Calculated properties

Compound & Space group & System & Theory & Remark & Result \\
\hline
N$_2$H$_4$ adsorbed on the (211) face of rhodium with an existing adlayer of 1.7 EtCp/nm² & - & 1.78 nm² cell & rev-vdW-DF2 & - & net Bader charge of the adsorbate 0.20 e; adsorption-induced work function shift Δφ -0.49 eV; harmonic ν$_{max}$ of the adsorbate 3411 cm-1 \\
Pca2_1 ZrO$_2$ (011) slab in vacuum (8 cation layers) & - & polar axis c, at -3% biaxial strain, with 1 × (OH⁻ added on the positive face and H⁺ added on the negative face) per 36 Å² cell & LDA on r²SCAN+rVV10 geometries & not checked against measurements; the bare film is only metastable; it may have no barrier to the lower form; only metastable & E$_{ads}$ per charge pair put on the faces of the bare film by taking up H$_2$O (negative if favourable) -4.508 eV \\
amorphous In-Ga oxide (In:Ga = 1:1) & - & O atom (bonded to 1 In and 2 Ga; 3.26 Å from the defect) at an O vacancy (charge +2; the missing O was bonded to 3 Ga; nearest metals Ga at 2.0 Å, Ga at 2.2 Å, Ga at 2.3 Å, Ga at 3.2 Å and In at 3.5 Å) & LAK on r²SCAN geometries & such values missed their lab check; a learned potential made the glass & ¹⁷O quadrupole coupling C_Q (eQV_zz/h) 5.04 MHz \\
F-covered ZrN(100) at a coverage of 2.4 F atoms/nm², starting from the clean surface & - & reaction 1/2 F2(g) → F(surface), 0.84 nm² cell & r²SCAN+rVV10 & not checked against measurements & mean reaction energy between zero coverage and this coverage -5.24 eV; mean differential reaction energy over the coverage step from 1.2 per nm² to this coverage -5.21 eV \\
gaseous Nb(NEt2) & - & name: (diethylamido)niobium & G0W0@ωB97X-D3(BJ)//ωB97X-D3(BJ) & not checked against measurements & E$_B$ of occupied level 13 (numbered from the HOMO, degenerate levels grouped) 20.5 eV; E$_B$ of occupied level 14 (numbered from the HOMO, degenerate levels grouped) 22.7 eV; E$_B$ of occupied level 15 (numbered from the HOMO, degenerate levels grouped) 24.3 eV; E$_B$ of occupied level 16 (numbered from the HOMO, degenerate levels grouped) 27.1 eV; E$_B$ of occupied level 17 (numbered from the HOMO, degenerate levels grouped) 37.0 eV; E$_B$ of occupied level 18 (numbered from the HOMO, degenerate levels grouped) 38.2 eV \\
SiCl$_2$(ads) → SiCl(ads) + Cl(ads) on Mo$_3$Si(110) (Si termination, F precoverage 14.8 nm⁻²) & - & 1.35 nm² cell & RPBE//rev-vdW-DF2 & the layer has a lower arrangement that the search missed; the barrier may be too high, as the path starts above the reactants' lowest state; the surface itself rearranges; counts from the reactant's rearranged layer; the top may be too high, as its layer is in a higher form than the reactant's; may include a further rebuilding of the surface; any barrier to entering the layer is left out; only an estimate, as no saddle converged & apparent activation energy relative to the gas-phase reactant 1.28 eV \\
0°-aligned MgBr$_2$-on-ZrSe$_2$ heterobilayer in the AbC AbC registry & - & sites lettered from the bottom, anions in capitals, strained to a common lattice & r²SCAN+rVV10 & not checked against measurements & calculated band gap 0.87 eV \\
diamond cubic elemental silicon & #227 & S-F pair ($\mathrm{S_{Si}}$–$\mathrm{F_{i}}$), charge 0, C1 but nearly Cs symmetry, local vibrational mode: the only one, mainly a stretch of Si-F & HSE06 at r²SCAN's lattice & - & vibrational wavenumber in the harmonic approximation using a cell with 64 sites and a single k point 810 cm-1 \\
gaseous SbMe2(OiPr)⁻ & - & doublet, anion of: isopropoxodimethylantimony & ωB97X-D3(BJ) & the ion is at best metastable & Sb–C interatomic distance (central atom to ligand) 2.164 Å; Sb–O distance 2.287 Å; angle C-Sb-C 95 deg; min ∠C-Sb-O 80 deg; max. bond angle C-Sb-O 86 deg \\
reaction HI* → H* + I* on Ru(0001) precovered with 1.3 dmbd per nm² & - & 1.59 nm² cell, dmbd: 2,3-dimethylbutadiene & rev-vdW-DF2 & this method missed its lab check on clean surfaces' barriers; any barrier to entering the layer is left out & apparent activation energy relative to the gas-phase reactant -0.57 eV \\
bare Ag(111) following oxygen adsorption, 10.4 × 10¹⁴ cm⁻² O added & - & 0.86 nm² cell & rev-vdW-DF2//r²SCAN+rVV10 & a rebuilt layer, which a real surface needn't reach; r2SCAN+rVV10 missed its lab check on level shifts & work function 5.26 eV; work-function difference, modified minus unmodified surface 0.53 eV \\
freestanding (001)-oriented antipolar Pbca Hf$_{0.5}$Zr$_{0.5}$O$_2$ thin film with a thickness of 6 cation layers & - & indexed on a 10.0 × 5.2 × 5.1 Å cell, Hf and Zr in alternate planes, bare, doped with 1 Ge for Hf per 53 Å² cell, dopants in the outermost cation layer & r²SCAN+rVV10 & not checked against measurements; the k-mesh can miss a band edge & ionization energy (IE) on the side nearer the dopant atoms 7.29 eV; ionization energy I of the face farther from the dopants 7.07 eV; χ (dopant-side surface) 3.31 eV; electron affinity χ on the far side of the film 3.09 eV; calculated band gap (counting any surface states) 3.98 eV \\
bixbyite diindium trioxide & #206 & substitutional Te impurity at the O site, net spin 0 μB at charge +4 and 1 μB at charge +3 & HISS & it has rearranged away from the named sites; one charge is never the lowest (negative U) & configuration-coordinate difference ΔQ between the q = +4 and q = +3 equilibrium geometries 4.77 amu^½ Å; maximum ionic displacement between the +4 and +3 charge states 0.36 Å \\
layered hexagonal (held flat) GaN with Be on 25% of the cation sites and Hf on 25% of the cation sites & - & stress-free, one quasi-random Ga24Be12Hf12N48 cell & DFT (PBEsol) & not checked against measurements & ΔE vs. wurtzite (B4) 205.6 meV per formula unit \\
the aqueous cleavage of the Si-C bond of Si(OH)3-C6H5 (a cluster model of a low-k film, as made or after a plasma) by HF & - & 3 further explicit waters, etchant at 1 mol/L, direct path with no adduct & ωB97M-V/SMD//B3LYP-D4 & this method missed its lab check & electronic part (gas phase) of the Gibbs activation barrier at 25 °C 94.2 kJ mol⁻¹; continuum solvation contribution to ΔG‡ at 25 °C -16.9 kJ mol⁻¹; zero-point component ΔE$_{ZPE}$ of the Gibbs activation energy at 25 °C -2.2 kJ mol⁻¹; ΔH‡_thermal (25 °C, excl. ZPE) 0.5 kJ mol⁻¹; −TΔ‡S (25 °C) 50.5 kJ mol⁻¹ \\
a-In–Ga–Zn–O with cation ratio In:Ga:Zn = 1:4:1 & - & In atom (bonded to 5 O; to 6 O without the defect; 2.36 Å from the defect) at an O vacancy (charge +2; the missing O was bonded to 1 In, 2 Ga and 1 Zn; nearest metals In at 2.4 Å, Ga at 2.5 Å, Zn at 2.7 Å, Ga at 2.8 Å and Zn at 3.2 Å) & r2SCAN meta-GGA & not checked against measurements; a learned potential made the glass; includes a lasting rearrangement of the glass; without the cell's charged background, about 0.2 eV higher per unit of positive charge; with the core hole its sign may differ & initial-state In 1s core-level shift (CLS) from the mean In binding energy in the defect-free film 0.29 eV; In 1s binding energy shift in the initial-state approximation, relative to the same atom without the defect 0.32 eV \\
gas-phase dissociation Se(NEt2)(OH) → Se(OH) + NEt2 & - & - & CCSD(T)//ωB97X-D3(BJ) & not checked against measurements & bond dissociation energy D_0 2.30 eV \\
the reaction SiH3Cl* → SiH3* + Cl* on Si-terminated MnP-type RhSi(011) (axes b < a < c) precovered with 8.8 Cl per nm² & - & 1.58 nm² cell & r²SCAN+rVV10//rev-vdW-DF2 & the same calculation in rev-vdW-DF2 missed its lab check on clean surfaces' barriers & reaction barrier measured from the adsorbed reactant 1.65 eV; reverse E$_a$ relative to isolated adsorbed products 2.06 eV; apparent activation energy relative to the gas-phase reactant 1.34 eV \\
Y$_2$O$_3$ in its bulk form & Ia-3 & etch reaction 1/2 Y2O3(s) + 3 HCl(g) + en(g) → YCl3(en)(g) + 1.5 H2O(g) (en = ethylenediamine) & RPBE//r²SCAN+rVV10 & only r2SCAN+rVV10 has a lab check's verdict & net reaction energy per atom removed -1.60 eV \\
hydroxylated α-Al2O3(0001), with 15.3 bridging OH per nm² & - & band of the bend of OH bonded to two Al and Zn (mixed with the bend of OH bonded to two Al; the highest in wavenumber of 3 such; one mode per cell) at the reacting site after the step O-SiMe3* + ZnEt2 → O-ZnEt* + SiMe3Et (earlier: SiMe3(NMe2) binds at O-H and loses NMe2 as HNMe2), 1.4 nm² cell & r²SCAN+rVV10 & such values missed their lab check in r2SCAN+rVV10; the product may have lower forms & harmonic normal-mode frequency 1117 cm-1; harmonic wavenumber after deuteration (H → D) 812 cm-1 \\
Ca and Ti co-doped wurtzite GaN (8.33% and 8.33% of cation sites, respectively) & - & (0001) film at 0% biaxial strain, one quasi-random Ga40Ca4Ti4N48 cell & r2SCAN meta-GGA & not checked against measurements & static dielectric tensor component ε$_{11}$ = ε$_{22}$ at constant strain (3 ∥ c) 10.76; static dielectric tensor component ε$_{33}$ at fixed strain 13.14 \\
H-transfer step from adsorbed Ir(CH$_2$CHCH$_2$)$_3$ to the Ir(100) surface, Ir(CH$_2$CHCH$_2$)$_3$* → Ir(CH$_2$CHCH$_2$)$_2$(CH$_2$CHCH)* + H* & - & - & rev-vdW-DF2 & - & d(C–H) at the transition state for the bond being cleaved 1.47 Å; magnitude of the imaginary frequency at the transition state in the rigid-slab approximation 712 cm-1; net atomic Bader charges summed over the adsorbate in the transition state 0.10 e; E$_{ZPE}$(TS) − E$_{ZPE}$(IS) -0.16 eV \\
amorphous In-Ga-Zn oxide (In:Ga:Zn = 2:1:3) & - & In atom (with a share of the trapped electrons; neighbours O at 2.09, 2.12, 2.27 and 2.54 Å; nearest metal Zn at 2.54 Å; 5.04 Å from the defect) at interstitial H (charge -1; as a hydroxyl; nearest metals Zn at 2.3 Å, Zn at 2.4 Å, Zn at 2.5 Å, Zn at 2.6 Å and In at 2.8 Å) & r2SCAN meta-GGA & not checked against measurements; a learned potential made the glass; metals trap two of the electrons, and in HSE06 such forms are almost never as stable as charge +1; includes a lasting rearrangement of the glass; without the cell's charged background, about 0.2 eV higher per unit of positive charge; with the core hole its sign may differ & initial-state In 1s core-level shift (CLS) from the mean In binding energy in the defect-free film 0.05 eV; In 1s binding energy shift in the initial-state approximation, relative to the same atom without the defect -0.06 eV \\
clean (100) facet of TiC & - & ordered monolayer of the carboxylic acid C9H18O2 (R-COOH → RCOO* + ½ H2, R = octyl), 5.36 molecules per nm², 1 per cell & optB88-vdW on rev-vdW-DF2 geometries & not checked against measurements & per-molecule reaction energy ΔE$_r$ (from the uncoated surface and gaseous reactant, ΔE$_r$ < 0 favorable) -2.00 eV \\
the reaction Al(N(CH3)2)2Cl* → Al(N(CH3)2)Cl* + N(CH3)2* on Al/Cu-terminated η2-CuAl(001) (axes b < c < a) & - & - & optB88-vdW//rev-vdW-DF2 & this method puts whole depositions too far uphill & reaction energy E$_{rxn}$, non-interacting separate adsorbates 0.43 eV \\
Ti(CH3CH(CH2)O)(CH3CH(CH3)O)3 adsorbed on Si/Ti-terminated Ti5Si3(0001) & - & - & rev-vdW-DF2 & the program warned about an electronic state & longest intra-adsorbate Ti-O bond length 2.15 Å; longest intra-adsorbate C-O bond length 1.45 Å \\
orthorhombic Au$_3$Hf & #59 & (101) top surface, current along [010], single crystal with fully diffuse surfaces, with the a axis shorter than b & r²SCAN + a Boltzmann size-effect model & not checked against measurements; its bulk resistivity comes from a calculation that missed its lab check & electrical resistivity at T = 295 K for a square cross-section interconnect line with 5 nm width 30.2 μΩ-cm; electrical resistivity at T = 295 K for a square cross-section interconnect line with 10 nm width 22.3 μΩ-cm; electrical resistivity at T = 295 K for a square cross-section interconnect line with 20 nm width 18.3 μΩ-cm \\
amorphous In-Ga oxide (In:Ga = 3:1) & - & O atom (bonded to 3 In and 1 Ga at 2.04 to 2.18 Å), defect-free, quenched sample 7 & r2SCAN meta-GGA & such values missed their lab check; a learned potential made the glass & ¹⁷O quadrupole coupling C_Q (eQV_zz/h) 1.13 MHz; quadrupolar asymmetry 0.32 \\
N diffusion along the coincidence interface of Ru(0001) with TiN(001) & - & matched at 16:11 surface cells, rotated by 4.3°, TiN strained by 3.1% and -0.2% & DFT (PBEsol) & the same calculation in r2SCAN missed its lab check; an idealized interface & E$_a$ along [2-1-10], with any defect formation energy included 1.37 eV; E$_a$ along [01-10], with any defect formation energy included 1.37 eV; change in diffusion activation energy from bulk to boundary (direction of lowest activation energy) 0.30 eV; E$_a$,gb(min) − E$_a$,bulk + ΔE$_{seg}$ -0.81 eV \\
cubic lithium fluoride & #225 & decohesion between adjacent (211) planes, cut between atomic planes 0.81 Å apart, with Li and F outermost on both sides & r2SCAN meta-GGA & - & unrelaxed separation energy at an opening displacement of 0.15 Å 0.081 J/m2; unrelaxed separation energy at an opening displacement of 0.3 Å 0.284 J/m2; unrelaxed separation energy at an opening displacement of 0.45 Å 0.558 J/m2; unrelaxed separation energy at an opening displacement of 0.6 Å 0.867 J/m2; unrelaxed separation energy at an opening displacement of 0.68 Å 1.038 J/m2; unrelaxed separation energy at an opening displacement of 0.8 Å 1.296 J/m2 \\
non-crystalline In-Zn oxide of metal composition In:Zn = 1:2 & - & O atom (bonded to 1 In and 3 Zn; 3.58 Å from the defect) at an O vacancy (charge 0; the missing O was bonded to 2 In and 2 Zn; nearest metals In at 1.7 Å, Zn at 2.1 Å, Zn at 2.4 Å, In at 2.6 Å and Zn at 3.2 Å) & r2SCAN meta-GGA & not checked against measurements; a learned potential made the glass; it may ionize in a larger cell; with the core hole its sign may differ & initial-state O 1s core-level shift (CLS) from the mean O binding energy in the defect-free film 0.01 eV; O 1s binding energy shift in the initial-state approximation, relative to the same atom without the defect -0.01 eV \\
intermediate 2 of the F⁻-induced Si-Ge bond cleavage of SiH$_2$(GeH$_3$)-GeH$_3$, a cluster model of SiGe, in water & - & 2 further explicit waters, etchant at 1 mol/L, associative path; at this point: with the bond broken and a new group on the center & ωB97M-V/SMD//B3LYP-D4 & - & charge of the central Si in Knizia's intrinsic atomic orbital scheme 0.93 e; charge of the departing Ge atom in the intrinsic atomic orbital basis -0.41 e; WBI of the newly formed Si–F bond 0.54 \\